ZrCoAs [F4̄3m, #216] by PET-OMat-S (machine-learned potential) => lowest zone-center optical phonon frequency (negative if imaginary) 210.0 cm⁻¹
cubic strontium disilicide by DFT-PBE => lowest zone-center optical phonon frequency (negative if imaginary) 61.12 cm⁻¹
Cd₃In₂GeO₈ [Cm, #8] by MACE-MPA-0 (machine-learned potential) => lowest zone-center optical phonon frequency (negative if imaginary) -94.47 cm⁻¹
VPd3 [Pm-3m] by SevenNet-l3i5 (machine-learned potential) (remark: not the ground state) => lowest zone-center optical phonon frequency (negative if imaginary) 59.36 cm⁻¹
titanium(IV) oxide (TiO₂) [P3₂21, #154], (0001)-plane biaxial strain: -1.6% by PET-OMAD-S (machine-learned potential) => lowest zone-center optical phonon frequency (negative if imaginary) 12.47 cm⁻¹
Sc₅InN₆ [P2/m, #10], uniaxial [010] strain of -2% by DFT-PBE => lowest zone-center optical phonon frequency (negative if imaginary) 125.0 cm⁻¹
Ba3In2O5Cl2 [I4/mmm] by DFT-PBEsol (remark: doubtful) => lowest zone-center optical phonon frequency (negative if imaginary) 17.43 cm⁻¹
KMgH3 [Pm-3m] by DFT-PBE => lowest zone-center optical phonon frequency (negative if imaginary) 182.3 cm⁻¹
InGaSb2 [P3m1] by DFT (LDA) => lowest zone-center optical phonon frequency (negative if imaginary) 32.19 cm⁻¹
ordered K₁.₅Li₁.₅Bi [P6̄m2, #187] by PET-OMat-S (machine-learned potential) => lowest zone-center optical phonon frequency (negative if imaginary) -71.48 cm⁻¹
GaAl₂AsSb₂ [Imm2, #44], at 3 GPa by DFT-PBEsol => lowest zone-center optical phonon frequency (negative if imaginary) 54.34 cm⁻¹
ordered In₀.₇₅Ga₀.₂₅Se [P3m1, #156] by PBE+D3(BJ) => lowest zone-center optical phonon frequency (negative if imaginary) 18.60 cm⁻¹